Formula & Space group & Method & Result \\
\hline
scheelite-type YAsO4 & I41/a & r2SCAN & Y phonon band center 187 cm-1; As phonon band center 333 cm-1; O phonon band center 478 cm-1 \\
Er2Sn2O7 & Fd-3m & r2SCAN & Er phonon band center 117 cm-1; Sn phonon band center 226 cm-1; O phonon band center 444 cm-1 \\
Ba2SnOF6 & Cc, no. 9 & r2SCAN & Ba phonon band center 99 cm-1; Sn phonon band center 223 cm-1; O phonon band center 463 cm-1; F phonon band center 252 cm-1 \\
LiCeO2 (lithium cerium oxide) & P2_1/c, no. 14 & r2SCAN+U & Li phonon band center 408 cm-1; Ce phonon band center 139 cm-1; O phonon band center 338 cm-1 \\